Computed values

Crystal	System	Method	Remark	lg(r/s⁻¹) per vacant site for reaction from the gas phase at 400 °C and 1 Torr	lg(r/s⁻¹) per vacant site for reaction from the gas phase at 550 °C and 1 Torr	lg(r/s⁻¹) per vacant site for reaction from the gas phase at 700 °C and 1 Torr	log10(kf/s⁻¹) at 400 °C starting from the adsorbed pre-reaction complex	log10(kf/s⁻¹) at 550 °C starting from the adsorbed pre-reaction complex	log10(kf/s⁻¹) at 700 °C starting from the adsorbed pre-reaction complex
bare (110) face of InP	reaction H2O(g) → OH* + H* (dissociative adsorption; OH goes to the In atom and H to the P atom) at two top atoms that face each other across a trough (bare In and bare P), simulation box cross-sectional area: 1.47 nm2	transition-state theory on HSE06-D3(BJ)//r2SCAN+rVV10	r2SCAN+rVV10 missed its lab check on barriers	2.6	2.7	2.7	6.6	7.7	8.6